Simulation summary

formula & space group & method & remark & me* [m_e] \\
\hline
NaGeAs & No. 160 & SCAN & - & 0.26 \\
BiSbSe3 & Pmn21 & BEEF-vdW & - & 0.28 \\
CuIrGeS4 & No. 74 & SOGGA & - & 0.39 \\
GaAl3InBAs6 & No. 8 & HSE06 & - & 0.15 \\
Zn2ScGa3O8 & No. 166 & PBEsol & - & 0.26 \\
Pb2SeS & No. 12 & GAM & doubtful & 0.18 \\
Cu2CrS4 & No. 121 & rVV10 & doubtful: the gap is so narrow that the bands may be inverted & 1.55 \\
AuRhO2 & P63/mmc & optB88-vdW & - & 0.53 \\
Rb2PbSe2O8 & No. 166 & r²SCAN & - & 0.60 \\
LiYPdSi & No. 216 & BEEF-vdW & - & 0.45 \\
MgAgGaSe2S & No. 1 & r²SCAN & - & 0.17 \\
NaBaOH & No. 129 & PBEsol & - & 0.52 \\